Computed values

PBEsol on r2SCAN+rVV10 geometries predicts that a freestanding (100)-oriented tetragonal ZrO2 (P42/nmc) thin film with a thickness of 8 cation layers (indices based on a 3.6 × 3.6 × 5.2 Å unit cell, -1.5% in-plane biaxial strain, no adsorbates) (remark: not checked against measurements) has an energy of the corresponding bulk at the same strain with respect to unstrained monoclinic (P21/c) bulk of 85.4 meV per cation.

PBEsol on r2SCAN+rVV10 geometries gives a polar o-phase (Pca21) HfO2 (101) film with 8 layers of metal ions and vacuum on both sides (polar axis along c, under +3% biaxial strain, clean surfaces) (remark: not checked against measurements) an energy of the corresponding bulk at the same strain with respect to unstrained monoclinic (P21/c) bulk of 124.1 meV per cation.

LDA on r2SCAN+rVV10 geometries predicts that a polar o-phase (Pca21) Hf0.5Zr0.5O2 (110) film with 8 layers of metal ions and vacuum on both sides (c is the polar axis, cation planes alternate between Hf and Zr, in-plane strain -3% (biaxial), nothing adsorbed) (remark: not checked against measurements) has an energy of the corresponding bulk at the same strain with respect to unstrained monoclinic (P21/c) bulk of 81.2 meV per cation.